PBEsol gives Ba$_4$SbTe$_2$I (#139) (remark: doubtful) an average electron effective mass of 0.30 m0.